Computed values

According to r2SCAN+rVV10, a free-standing α-Al2O3(11-20) slab (corundum, R-3c) with 6 cation layers (Miller indices referred to a 4.8 × 4.8 × 13.0 Å cell, 2 HCl adsorbed per 36 Å² surface cell on each side) (remark: not checked against measurements) has a surface excess stress parallel to the cell edge of length 5.12 Å (positive values indicate tension) of -3.91 N/m, a transverse surface stress (90° to the 5.12 Å cell axis, tensile > 0) of -0.30 N/m and an unsigned shear surface stress along the cell's 5.12 Å side of 1.42 N/m.
At the r2SCAN+rVV10 level, a free-standing (100) film of 8 cation layers cut from monoclinic (P21/c) Hf0.5Zr0.5O2 (Hf and Zr in alternate planes, bare) (remark: this method missed its lab check) shows a bulk-referenced out-of-plane strain between cation planes 1 and 2 (labeled from the surface, two-face average) of -2.1 %, a bulk-referenced out-of-plane strain between cation planes 2 and 3 (labeled from the surface, two-face average) of 0.2 %, a bulk-referenced out-of-plane strain between cation planes 3 and 4 (labeled from the surface, two-face average) of -0.1 % and a bulk-referenced out-of-plane strain between cation planes 4 and 5 (labeled from the surface, two-face average) of 0.1 %.
At the DFT-HSE06 level, interstitial vanadium inside the layer in free-standing monolayer 2H-WS2 (remark: the same atoms are lower as another defect; such sites, shapes and spins missed their lab check) shows a total magnetic moment (spin only) in charge state -1 of 0.0 Bohr magnetons, a d(V–W) to the nearest neighbour at q = -1 of 2.11 Å and an atomic charge of V by Bader partitioning, total charge -1 of 1.16 e.
At the DFT-r2SCAN level, diffusion of O-site C via O vacancies in C-type scandium oxide (path: the lowest for long-range travel, charge 0) (remark: a rival form or path lies close; not checked against measurements) shows a lowest principal component of the activation elastic dipole tensor, transition state minus the orientation average of the ground state (positive if the crystal expands) of 7.0 eV, an intermediate principal value of the saddle-point elastic dipole tensor relative to the orientation-averaged ground state (positive = expansive) of 12.4 eV and a max. principal value of the migration dipole tensor, transition state minus orientational average of the ground state (> 0 for expansion) of 20.7 eV.
At the LAK ΔSCF on r2SCAN geometries level, an O atom (bonded to 1 Si at 1.66 Å and 2 Hf at 2.09 to 2.17 Å; bonded to the added Si; 3.9 Å into the amorphous HfO2 from the electrode's outer plane) at Si on Hf's site (3.1 Å into the amorphous HfO2 from the electrode's outer plane) in a stack of amorphous HfO2 between TiN(001) electrodes with 5.2 more O per nm² (remark: atoms' shifts narrowly missed their lab check; one small model of the interface; the stack has a lower, rebuilt form) shows a change in the same atom's O 1s binding energy on introducing the defect of 0.80 eV.
At the rev-vdW-DF2 level, CH2C(O)N* on Cu(111) shows a total net Bader charge summed over the adsorbate atoms of -1.21 e, an adsorption-induced work function change at a coverage of one adsorbate per 0.9 nm² of 0.12 eV and a highest adsorbate normal-mode frequency (harmonic approximation) of 3104 cm⁻¹.
At the LC-ωPBE-D3(BJ)/SMD//B3LYP-D4 level, aqueous-phase Si–Br cleavage through HF attack on a Si(SiH3)3–Br cluster representing silicon after halogen etching (1 further explicit water, etchant at 1 mol/L, associative path) (remark: this method missed its lab check; rough, as its top isn't a saddle) shows a ΔG‡ at 25 °C (maximum rise in G from the reactants or any prior minimum) of 95.5 kJ/mol and a log10 of the reaction rate per bond in 1/s from the Eyring equation at 25 °C with 1 M etchant of -3.9.
According to r2SCAN-D4//ωB97X-D3(BJ), the process TiOBr(g) + e⁻ → TiO(g) + Br⁺(g) + 2e⁻ (remark: not checked against measurements) has a thermodynamic threshold energy at 0 K of 15.77 eV.
According to r2SCAN-D4//ωB97X-D3(BJ), Si(O)H2 → Si(O)H + H (gas phase) (remark: not checked against measurements) has a bond dissociation energy at 0 K of 3.32 eV.
At the DFT-r2SCAN level, strontium-doped wurtzite ZnO (16.7% of cation sites) (σ = 0, single SQS configuration, Zn40Sr8O48) (remark: not checked against measurements) shows a unit-cell dimension a of 3.355 Å and a lattice constant c of 5.313 Å.
According to LAK ΔSCF on r2SCAN geometries, an O atom (neighbours Zn at 1.93 Å (which has 4 O), Zn at 2.06 Å (4 O), Zn at 2.07 Å (4 O), In at 2.18 Å (5 O); 2.58 Å from the defect) at an O vacancy (charge +2; the missing O was bonded to 2 In and 2 Zn; nearest metals In at 2.2 Å, Zn at 2.3 Å, Zn at 2.4 Å, In at 2.5 Å and In at 3.4 Å) in amorphous mixed oxide of indium, gallium and zinc in the atomic proportions 4:2:3 (remark: not checked against measurements; a learned potential made the glass; without the cell's charged background, about 0.2 eV higher per unit of positive charge) has a core-electron binding energy shift ΔCEBE of O 1s from the O mean in the defect-free film of 0.12 eV.
At the DFT-r2SCAN level, O2 as a molecular interstitial in an amorphous oxide with cation composition Ga:Zn = 1:5 (charge 0, as a triplet O2 molecule, with O bonded to no metal, and O bonded to Zn at 2.46 Å) (remark: a learned potential made the glass) shows a r(O–O) of 1.213 Å, a highest harmonic wavenumber of the defect with the host atoms frozen of 1506 cm⁻¹ and a mean Bader atomic charge Q_B of the specified O atoms of -0.07 e.